Q: What does rev-vdW-DF2//r2SCAN+rVV10 give for the etch step (*O)2SiF2 + CF2(g) → (*O)SiF2-CF2-*O (CF2 inserting into the Si-O back bond) on F-covered SiO₂(0001) (α-quartz, 9.7 F/nm²) (1.44 nm² cell) (remark: r2SCAN+rVV10 missed its lab check on barriers)?
A: The activation barrier (from the adsorbed state) is 0.71 eV, the transition-state energy (relative to the separated reactants) is 0.53 eV, the reverse barrier is 1.13 eV and the overall barrier (largest rise from any state to a later one) is 0.71 eV.

Q: What does r2SCAN+rVV10 give for the reaction CH3* + H* → CH4(g) (recombinative desorption) at two neighbouring top atoms (Si-CH3 and Si-H) on Si(111) slab with the remaining surface sites capped by H atoms (1.15 nm² cell) (remark: this method missed its lab check on barriers; a state with two lone dangling bonds may have a lower, spin-polarized form)?
A: The activation barrier is 3.15 eV and the reverse barrier (from the adsorbed products) is 1.11 eV.

Task: estimate the RPBE//r2SCAN+rVV10 result for the reaction NH2* + H* → NH3(g) (recombinative desorption) at two neighbouring top atoms (In-NH2 and Ga-H) on otherwise hydrogen-covered GaN(0001) surface (H on three top atoms in four, 1.05 nm² cell) (remark: r2SCAN+rVV10 missed its lab check on barriers; the surface rearranged as it relaxed).
Answer: activation barrier 1.84 eV, reverse barrier (from the adsorbed products) 1.80 eV and overall barrier (largest rise from any state to a later one, desorption included) 1.84 eV

Q: What does r2SCAN+rVV10 give for the reaction O-H* + O-AlMe(OiPr)* → (O)2Al(OiPr)* + CH4 (later ligand exchange; following O-H* + AlMe2(OiPr) → O-AlMe(OiPr)* + CH4; the grafted Al is bonded to one O and one OH of the surface) on hydroxylated (0001) surface of α-Al₂O₃ with a bridging OH density of 15.3 nm⁻² (1.37 nm² cell) (remark: this method missed its lab check on barriers)?
A: The activation barrier is 0.99 eV and the reverse barrier (from the adsorbed products) is 1.72 eV.

Task: estimate the r2SCAN+rVV10 result for the reaction O-H* + HfCp(OMe)3 → O-Hf(C5H5)(OMe)2* + MeOH (HfCp(OMe)3 = (cyclopentadienyl)trimethoxohafnium) on amorphous TiO₂ surface with an OH density of 4.1 nm⁻² (1.46 nm² cell) (remark: this method missed its lab check on barriers; one patch of a glass that a learned potential made).
Answer: activation barrier (from the adsorbed state) 0.39 eV and transition-state energy (relative to the separated reactants) -2.01 eV

Task: estimate the r2SCAN+rVV10 result for the reaction GeH4 → GeH3* + H* (with the H going to the surface's N, opening one of the surface's Si-N bonds) on amorphous Si3N4 with 4.3 NH2 and 4.3 NH per nm² (1.16 nm² cell) (remark: this method missed its lab check on barriers; its edge-sharing tetrahedra may be unusually reactive; one patch of a glass that a learned potential made; the slab has a lower form).
Answer: activation barrier (from the adsorbed state) 1.04 eV and transition-state energy (relative to the separated reactants) 0.70 eV

Task: estimate the HSE06-D3(BJ)//r2SCAN+rVV10 result for the ligand transfer F* + AlCl(CH3)2 → CH3* + AlFCl(CH3), which hands CH3 to a top Zr atom (originally bonded to 5 F and 3 O) on fluorinated m-ZrO₂(1̄11) with 18.0 F/nm² (1.33 nm² cell) (remark: r2SCAN+rVV10 missed its lab check on barriers; a higher saddle may lie on the way; a lower path may exist; the barrier may be largely the molecule's release from another site; the starting site has a lower form; the surface is metastable, as it has a lower form).
Answer: activation barrier (from the adsorbed state) 1.26 eV, transition-state energy (relative to the separated reactants) -0.34 eV, reverse barrier (from the adsorbed products) 0.98 eV and overall barrier (largest rise from any state to a later one, desorption included) 1.86 eV

Q: What does r2SCAN+rVV10 give for the reaction SiMe3(OMe) → C4H11OSi* + H* (by C-H scission, with the H going to the surface's N; SiMe3(OMe) = methoxytrimethylsilane) on bare TiN(100) (1.16 nm² cell) (remark: this method missed its lab check on barriers)?
A: The activation barrier (from the adsorbed state) is 1.03 eV and the transition-state energy (relative to the separated reactants) is 0.00 eV.

Task: estimate the rev-vdW-DF2//r2SCAN+rVV10 result for the etch step (*C)2SiF2 + HF(g) → (*C)SiF3 + *CH (HF breaking the Si-C back bond; once the site has reacted with 1 HF) on hydrogen-terminated 4H-SiC(0001) with one Si-H bond per top-layer Si atom (0.98 nm² cell) (remark: r2SCAN+rVV10 missed its lab check on barriers; on the hexagonally stacked one of this polytype's two terraces).
Answer: activation barrier (from the adsorbed state) 2.06 eV and transition-state energy (relative to the separated reactants) 1.86 eV

Task: estimate the HSE06-D3(BJ)//r2SCAN+rVV10 with a ωB97M-V cluster correction result for the reaction GeCl2(g) + H* → GeHCl2* (insertion in a surface bond) at a surface Ge atom next to Si on H:Si(001)-2×1 (2.36 nm² cell) (remark: not checked against measurements).
Answer: activation barrier (from the adsorbed state) 1.32 eV, transition-state energy (relative to the separated reactants) 0.71 eV, reverse barrier 1.78 eV and overall barrier (largest rise from any state to a later one) 1.32 eV

Task: estimate the r2SCAN+rVV10 result for the ligand transfer F* + Al(CH3)3 → CH3* + AlF(CH3)2, which hands CH3 to the added Zr atom (originally bonded to 6 F) on β-ZrF₄(100) slab with one ZrF₄ unit added (1.54 nm² cell) (remark: this method missed its lab check on barriers; a lower path may exist).
Answer: activation barrier (from the adsorbed state) 0.57 eV, transition-state energy (relative to the separated reactants) -0.77 eV and reverse barrier (from the adsorbed products) 0.87 eV

Task: estimate the rev-vdW-DF2//r2SCAN+rVV10 result for the reaction Mo(C6H6)2 → C12H11Mo* + H* (by C-H scission) at a full inhibitor layer of (dimethylamino)trimethylsilane (bound by SiMe3(NMe2) → SiC5H14N* + ½ H2; 2.0 per nm²), less one molecule per cell, on clean (110) surface of tungsten (1.48 nm² cell) (remark: not checked against measurements).
Answer: activation barrier (from the adsorbed state) 0.07 eV

Q: What does RPBE//r2SCAN+rVV10 give for the reaction Ga(CH3)3(g) → Ga(CH3)2* + CH3* (dissociative adsorption; Ga(CH3)2 goes to the P atom and CH3 to the In atom) at two bonded surface atoms (bare In and bare P) on clean InP(110) (1.47 nm² cell) (remark: r2SCAN+rVV10 missed its lab check on barriers)?
A: The activation barrier (from the adsorbed state) is 0.27 eV, the transition-state energy (relative to the separated reactants) is 0.28 eV and the reverse barrier is 0.54 eV.

Task: estimate the HSE06-D3(BJ)//r2SCAN+rVV10 result for the ligand transfer O* + SF4 → O-SF3* + F*, which hands F to a top Mg atom (originally bonded to 5 O) on (100)-oriented MgO with a clean surface (1.41 nm² cell) (remark: not checked against measurements).
Answer: activation barrier (from the adsorbed state) 0.57 eV, transition-state energy (relative to the separated reactants) -0.77 eV and reverse barrier 0.17 eV

Q: What does ωB97M-V//r2SCAN+rVV10 give for the reaction [C2H3O2]* + Hf(OtBu)4 → OtBu* + [C2H3O2]Hf(OtBu)3* (Hf(OtBu)4 = tetrakis(tert-butoxo)hafnium) at a full inhibitor layer of acetic acid (bound by AcOH + OH* → C2H3O2* + H2O; 6.7 per nm²), less one molecule per cell, on amorphous HfO2 with 6.7 OH per nm² (1.19 nm² cell) (remark: not checked against measurements; crowded by its periodic images; from a constrained structure, not a true saddle; one patch of a glass that a learned potential made; other bonds change too)?
A: The activation barrier (from the adsorbed state) is 1.62 eV.

Q: What does r2SCAN+rVV10 give for the reaction N-H* + SiH3Cl → N-SiH3* + HCl on amorphous Si2N2O with 1.7 NH2, 3.4 OH and 3.4 NH per nm² (1.18 nm² cell) (remark: this method missed its lab check on barriers; its edge-sharing tetrahedra may be unusually reactive; one patch of a glass that a learned potential made; the saddle may be that of another motion; the slab has a lower form)?
A: The activation barrier (from the adsorbed state) is 0.61 eV and the transition-state energy (relative to the separated reactants) is 0.16 eV.

Task: estimate the ωB97M-V//r2SCAN+rVV10 result for the ligand transfer F* + BBr3 → Br* + BFBr2, which hands Br to a top Al atom (originally bonded to 5 F) on alpha-AlF₃ (011̄2), 5-fold coordinated site (1.92 nm² cell) (remark: r2SCAN+rVV10 missed its lab check on barriers; a lower path may exist).
Answer: activation barrier (from the adsorbed state) 0.53 eV, transition-state energy (relative to the separated reactants) -0.61 eV and reverse barrier (from the adsorbed products) 0.78 eV

Q: What does rev-vdW-DF2//r2SCAN+rVV10 give for the reaction PhSH → SH* + C6H5* (PhSH = benzenethiol) on clean (111) surface of copper (0.88 nm² cell) (remark: r2SCAN+rVV10 missed its lab check on barriers)?
A: The activation barrier (from the adsorbed state) is 1.10 eV and the transition-state energy (relative to the separated reactants) is 0.22 eV.

Task: estimate the r2SCAN on r2SCAN+rVV10 geometries result for the reaction Si-N + H2 → Si-H + H-N of one molecule with one Si-N bond in amorphous silicon nitride with 20 at.% incorporated H (SiN:H, simulated as Si₄₄N₆₂H₂₆) (at the bond with the lowest transition state found) (remark: barely checked against measurements; the glass is a bond-switching model; probably about 0.2 eV too low, to judge by coupled cluster on molecules; the attacked bond doesn't fully break).
Answer: activation barrier (from the molecule's lowest state beside the bond) 1.16 eV

Task: estimate the ωB97M-V//r2SCAN+rVV10 result for the reaction Al(CH3)3(g) → Al(CH3)2* + CH3* (dissociative adsorption; Al(CH3)2 goes to the N atom and CH3 to the Al atom) at two bonded surface atoms (bare Al and bare N) on bare AlN(101̄0) (1.23 nm² cell) (remark: r2SCAN+rVV10 missed its lab check on barriers).
Answer: activation barrier (from the adsorbed state) 0.02 eV, transition-state energy (relative to the separated reactants) -3.04 eV and reverse barrier 0.13 eV

Q: What does optB88-vdW//r2SCAN+rVV10 give for the reaction AcOH → OAc* + H* (by O-H scission; AcOH = acetic acid) on clean (111) surface of platinum (1.07 nm² cell) (remark: r2SCAN+rVV10 missed its lab check on barriers; its electronic state is in doubt)?
A: The activation barrier (from the adsorbed state) is 0.59 eV and the transition-state energy (relative to the separated reactants) is -0.10 eV.

Q: What does HSE06-D3(BJ)//r2SCAN+rVV10 give for the reaction Be (adatom) + Ga (top layer) → Be (top layer) + Ga (adatom) (an adatom's exchange into the top layer) on bare GaSb(110) (1.58 nm² cell) (remark: not checked against measurements)?
A: The activation barrier is 0.19 eV and the reverse barrier is 0.88 eV.

Task: estimate the rev-vdW-DF2//r2SCAN+rVV10 result for the reaction H2 → H* + H* on Co(0001) at full monolayer H* coverage on fcc sites (0.84 nm² cell) (remark: r2SCAN+rVV10 missed its lab check on barriers).
Answer: activation barrier (from the adsorbed state) 1.39 eV and transition-state energy (relative to the separated reactants) 1.34 eV